{"compound": "non-crystalline InGaZnO₄ carrying 6.9 OH per nm² of surface", "system": "F atom (in F6Mo; bonded to Mo, and to Zn of the surface) of reacted MoF6 (turned into F6MoO (with O from the slab, on In and Zn)), areal coverage of 0.86 per square nanometer", "method": "HSE06 ΔSCF on r2SCAN+rVV10 geometries", "remark": "its lab check passed, but had no case like this; one small patch, and a learned potential made the glass; the surface is metastable, as it has a lower form; other products may be lower", "F 1s core-level binding energy (CLBE, from the surface's pre-adsorption vacuum level, aligned to one measured peak) [eV]": 689.92}
{"compound": "adsorbate-free Rh (111) facet", "system": "F atom (bonded to C; one of 3 alike) of intact adsorbed CF3, areal coverage of 1.01 per square nanometer", "method": "r2SCAN ΔSCF on r2SCAN+rVV10 geometries", "remark": "its lab check passed, but had no case like this", "BE(F 1s) relative to the Fermi edge with single-line experimental calibration [eV]": 685.73}
{"compound": "NH₂- and NH-covered beta-phase Si₃N₄(0001) (6.0 and 6.0 per nm², respectively)", "system": "F atom (bonded to Si of the surface; accepting an H bond from N) of reacted XeF2 (split into Xe (with no bond to the surface), F (with no bond to the surface) and F (on Si)), areal coverage of 0.67 per square nanometer", "method": "r2SCAN ΔSCF on r2SCAN+rVV10 geometries", "remark": "its lab check passed, but had no case like this; other products may be lower", "F 1s core-level binding energy (CLBE, from the surface's pre-adsorption vacuum level, aligned to one measured peak) [eV]": 689.67}
{"compound": "clean (100)-oriented MgO surface", "system": "F atom (bonded to C, and to Mg of the surface; one of 2 alike) of intact adsorbed CF2, areal coverage of 0.71 per square nanometer", "method": "HSE06 ΔSCF on r2SCAN+rVV10 geometries", "remark": "its lab check passed, but had no case like this; at best metastable, as a reacted form is lower", "F 1s core-level binding energy (CLBE, from the surface's pre-adsorption vacuum level, aligned to one measured peak) [eV]": 690.48}
{"compound": "adsorbate-free Ru (0001) facet", "system": "F atom (bonded to W, and to Ru of the surface; F-W 1.99 Å, F-surface Ru 2.25 Å; one of 3 alike) of intact adsorbed WF6, areal coverage of 0.99 per square nanometer", "method": "r2SCAN ΔSCF on r2SCAN+rVV10 geometries", "remark": "its lab check passed, but had no case like this", "BE(F 1s) relative to the Fermi edge with single-line experimental calibration [eV]": 684.07}
{"compound": "adsorbate-free Mo (110) facet", "system": "F atom (bonded to 3 Mo of the surface; one of 6 alike) of reacted SF6 (split into S (on Mo) and 6 × F (on Mo)), areal coverage of 0.89 per square nanometer", "method": "PBEsol ΔSCF on r2SCAN+rVV10 geometries", "remark": "its lab check passed, but had no case like this; other products may be lower", "BE(F 1s) relative to the Fermi edge with single-line experimental calibration [eV]": 684.73}
{"compound": "adsorbate-free Co (0001) facet", "system": "F atom (bonded to Mo; F-Mo 1.86 Å) of intact adsorbed MoF6, areal coverage of 1.19 per square nanometer", "method": "RPBE ΔSCF on r2SCAN+rVV10 geometries", "remark": "its lab check passed, but had no case like this; at best metastable, as a reacted form is lower; a charge-transfer final state, so the main line may lie higher", "BE(F 1s) relative to the Fermi edge with single-line experimental calibration [eV]": 683.34}
{"compound": "hydroxylated monoclinic HfO2(-111), with 2.3 terminal OH and 2.3 bridging OH per nm²", "system": "F atom (bonded to Si, and to Hf of the surface; one of 2 alike) of intact adsorbed SiF4, coverage 0.76 per nm²", "method": "HSE06 ΔSCF on r2SCAN+rVV10 geometries", "remark": "its lab check passed, but had no case like this", "F 1s core-level binding energy (CLBE, from the surface's pre-adsorption vacuum level, aligned to one measured peak) [eV]": 690.68}
{"compound": "fluorinated bixbyite Y₂O₃(111) at a coverage of 9.3 F atoms nm⁻²", "system": "surface F atom (bonded to 4 Y; 1.6 Å below the surface's top heavy atom)", "method": "PBEsol ΔSCF on r2SCAN+rVV10 geometries", "remark": "its lab check passed, but had no case like this; one of several forms of this termination", "E_B(F 1s) (E_vac = 0, calibrated to one experimental line) [eV]": 690.16}
{"compound": "gaseous bromine trifluoride (BrF3)", "system": "F atom (bonded to Br; F-Br 1.83 Å; one of 2 alike), isolated, in vacuum", "method": "r2SCAN ΔSCF on r2SCAN+rVV10 geometries", "E_B(F 1s) (E_vac = 0, calibrated to one experimental line) [eV]": 691.93, "F 1s BE shift (reference: F attached to H in HF vapor) [eV]": -2.38, "initial-state term of ΔE_B(F 1s) relative to F attached to H in HF gas [eV]": 0.33, "electronic relaxation part of the fluorine 1s XPS shift, referenced to F attached to H in HF vapour [eV]": -2.71}
{"compound": "4H-SiC(1-100)/SiO₂ interface structure", "system": "added F atom (bonded to 1 Si at 1.59 Å; 1.2 Å into the amorphous SiO2 from the interface) at a Si dangling bond (backed by three C) with added F (charge 0; 0.5 Å into the amorphous SiO2 from the interface) in a stack", "method": "HSE06 ΔSCF", "remark": "atoms' shifts narrowly missed their lab check; one small model of the interface", "fluorine 1s photoelectron binding energy E_b below the 4H-SiC valence-band top, calibrated to one experimental reference line [eV]": 684.08}
{"compound": "amorphous Al2O3 with 7.2 OH per nm²", "system": "F atom (in ClF; bonded to Cl) of reacted ClF3 (split into ClFO (with O from the slab, with no bond to the surface) and 2 × F (on Al)), coverage 0.90 per nm²", "method": "HSE06 ΔSCF on r2SCAN+rVV10 geometries", "remark": "its lab check passed, but had no case like this; one small patch, and a learned potential made the glass; the surface is metastable, as it has a lower form; other products may be lower; less sure, as electrons probably drifted into a level that the hole pulls down", "F 1s core-level binding energy (CLBE, from the surface's pre-adsorption vacuum level, aligned to one measured peak) [eV]": 690.85}
{"compound": "Ir(111), with a quarter layer of O in fcc hollows (2×2)", "system": "F atom (bonded to Ir of the surface; F-surface Ir 1.94 Å) of reacted NF3 (split into NO (with O from the slab, with no bond to the surface) and 3 × F (on Ir)), coverage 0.98 per nm²", "method": "PBEsol ΔSCF on r2SCAN+rVV10 geometries", "remark": "its lab check passed, but had no case like this; other products may be lower", "BE(F 1s) relative to the Fermi edge with single-line experimental calibration [eV]": 682.03}
{"compound": "α-cristobalite SiO₂ (101) with silanol number α_OH = 4.9 nm⁻² (single silanols)", "system": "F atom (in F4HW; bonded to W; accepting an H bond from O; one of 4 alike) of the adsorbed product of the step O-WF5* + Si2H6 → O-WHF4* + SiH2(SiH3)F (earlier: WF6 binds at O-H and loses F as HF), areal coverage of 0.61 per square nanometer", "method": "HSE06 ΔSCF on r2SCAN+rVV10 geometries", "remark": "its lab check passed, but had no case like this; the product may have lower forms; less sure, as electrons probably drifted into a level that the hole pulls down", "F 1s core-level binding energy (CLBE, from the surface's pre-adsorption vacuum level, aligned to one measured peak) [eV]": 691.02}
{"compound": "gaseous hexafluoroacetylacetone (enol) (Hhfac)", "system": "F atom (bonded to C; F-C 1.34 Å; one of 3 alike), isolated, in vacuum", "method": "HSE06 ΔSCF on r2SCAN+rVV10 geometries", "E_B(F 1s) (E_vac = 0, calibrated to one experimental line) [eV]": 694.55, "F 1s BE shift (reference: F attached to H in HF vapor) [eV]": 0.24}
{"compound": "Si(100)-(2×1), with one F on each dimer atom", "system": "surface F atom (bonded to Si; level with the adsorbate-free surface's top heavy atom) beside reacted GaMe3 (split into C2H6Ga (on Si) and CH3 (on Si)), coverage 0.85 per nm²", "method": "HSE06 ΔSCF on r2SCAN+rVV10 geometries", "remark": "its lab check passed, but had no case like this; other products may be lower", "F 1s core-level binding energy (CLBE, from the surface's pre-adsorption vacuum level, aligned to one measured peak) [eV]": 692.88}